At the RPBE level, the (011) surface of orthorhombic NiGe (Pnma) shows an Ead of H using RPBE of -0.01 eV, an Ead of O using RPBE of 0.78 eV and a RPBE adsorption energy of H relative to that of O of -0.78 eV.